tetragonal Cs₂NiF₅ (No. 123); HISS; V/N: 21 Å³ per atom